At the r2SCAN level, samarium orthoferrite (SmFeO3) (Pnma) shows a density of states within about 0.4 eV of the Fermi energy of 0.639 states/eV per atom, a spin polarization ratio near the Fermi energy of 68.89 % and a largest single-site spin moment (m_max) of 5.011 Bohr magnetons. At the LDA level, neutral Vac_Fe (site 2 of 5) in Fe7NiB4 (iron nickel boride) (Amm2) (36 atoms per supercell) shows a density of states within about 0.4 eV of the Fermi energy of 0.850 states/eV per atom, a spin polarization ratio near the Fermi energy of -17.82 %, a net μ_spin per cell of 36.17 Bohr magnetons and a largest single-site spin moment (m_max) of 2.057 Bohr magnetons. According to r2SCAN+rVV10, neutral Vac_Mn (next to 8 Ti) in intermetallic Ti2NbMn3 (P4/mmm) (24 atoms per supercell) (remark: doubtful) has a density of states within about 0.4 eV of the Fermi energy of 0.793 states/eV per atom, a spin polarization ratio near the Fermi energy of -53.84 %, a net μ_spin per cell of 4.473 Bohr magnetons and a largest single-site spin moment (m_max) of 2.985 Bohr magnetons. According to HSE06, Ag4SnSe5 (silver tin selenide) (I4/m) has a density of states within about 0.4 eV of the Fermi energy of 0.341 states/eV per atom. According to r2SCAN-L, dititanium nitride (Ti2N) (P-3m1) has a density of states within about 0.4 eV of the Fermi energy of 0.792 states/eV per atom. According to LDA, CdIn8 (I4/mmm) has a density of states within about 0.4 eV of the Fermi energy of 0.426 states/eV per atom. According to r2SCAN, Cd_Pt in L11 PtCu (R-3m) (6.25% Cd-doped) has a density of states within about 0.4 eV of the Fermi energy of 0.462 states/eV per atom. At the optPBE-vdW level, P substituting for As (next to 3 As, 2 Mo and 1 V) in VMoAs4 (Cm) (1 in 24) shows a density of states within about 0.4 eV of the Fermi energy of 0.481 states/eV per atom. According to PBEsol, neutral Vac_Ti (site 1 of 2) in Ti4C2AsSe (P-6m2) (32 atoms per supercell) has a density of states within about 0.4 eV of the Fermi energy of 0.475 states/eV per atom. According to WC, Ti3Mo2Rh (P4/mmm) has a density of states within about 0.4 eV of the Fermi energy of 1.026 states/eV per atom. At the r2SCAN+D3(BJ)-ATM level, NbW3S7Se (Cm) shows a density of states within about 0.4 eV of the Fermi energy of 0.268 states/eV per atom. At the HSE06 level, a neutral Co interstitial in Sc3CoAl5 (Amm2) (36-atom cell) shows a density of states within about 0.4 eV of the Fermi energy of 0.354 states/eV per atom. At the r2SCAN+rVV10 level, F_O (2-fold site) in Ba5V5O14 (barium vanadium oxide) (P-3m1) (sublattice concentration 1/14) shows a density of states within about 0.4 eV of the Fermi energy of 0.303 states/eV per atom, a spin polarization ratio near the Fermi energy of 97.92 %, a net μ_spin per cell of 8 Bohr magnetons and a largest single-site spin moment (m_max) of 1.761 Bohr magnetons. According to r2SCAN, intermetallic La2Pd3TiSn4 (C222) has a density of states within about 0.4 eV of the Fermi energy of 0.499 states/eV per atom. According to HSEsol, a neutral B interstitial in Sr2Pd4As3 (C2) (36-atom cell) (remark: doubtful) has a density of states within about 0.4 eV of the Fermi energy of 0.261 states/eV per atom. According to mBEEF, intermetallic NiCu3 (R-3m) has a density of states within about 0.4 eV of the Fermi energy of 0.594 states/eV per atom. At the HSEsol level, neutral Ti_Al (next to 3 Al, 1 Cu and 8 Ti) in intermetallic Ti5Cu2Al3 (P-1) (30 atoms per supercell) shows a density of states within about 0.4 eV of the Fermi energy of 0.659 states/eV per atom. According to PBEsol, Ta substituting for Nb in Nb2Mn3Al (P63/mmc) (1 in 12) has a density of states within about 0.4 eV of the Fermi energy of 1.164 states/eV per atom, a spin polarization ratio near the Fermi energy of 39.86 %, a net μ_spin per cell of 10.44 Bohr magnetons and a largest single-site spin moment (m_max) of 0.721 Bohr magnetons. At the HSE06 level, ScFe2SnO6 (R3) shows a density of states within about 0.4 eV of the Fermi energy of 0.026 states/eV per atom, a spin polarization ratio near the Fermi energy of -16.69 % and a largest single-site spin moment (m_max) of 4.110 Bohr magnetons. According to HISS, intermetallic TiNb6Ga (Amm2) has a density of states within about 0.4 eV of the Fermi energy of 0.803 states/eV per atom. At the HSE06 level, neutral Ga_Mo in intermetallic HfMoGa6 (P4/mmm) (32 atoms per supercell) shows a density of states within about 0.4 eV of the Fermi energy of 0.236 states/eV per atom. According to r2SCAN+rVV10, TiCo15Al16 (Fm-3m) (remark: doubtful) has a density of states within about 0.4 eV of the Fermi energy of 0.391 states/eV per atom, a spin polarization ratio near the Fermi energy of 45.02 % and a largest single-site spin moment (m_max) of 0.784 Bohr magnetons. At the SOGGA level, neutral W_Mo (site 2 of 2) in TaWMo2N4 (tantalum tungsten molybdenum nitride) (C2) (24 atoms per supercell) shows a density of states within about 0.4 eV of the Fermi energy of 0.502 states/eV per atom. At the HSE12 level, Y2Fe2CSi2 (C2/m) shows a density of states within about 0.4 eV of the Fermi energy of 0.264 states/eV per atom.